{"formula": "beta-Si3N4", "sg": "P63/m", "case": "Si on N's site next to a vacancy of N, charge -3, spin 1/2, on the N site with 3 Si at a mean 1.74 Å and the N site with 3 Si at a mean 1.74 Å, about C1 symmetry, nucleus: N with 3 Si at 1.71 to 1.86 Å, 1.86 Å from the atom with the most spin", "xc": "r2SCAN on HSE06 geometries", "C_Q(¹⁴N) [MHz]": -2.13, "atomic spin population (Voronoi partitioning) [electrons]": 0.073}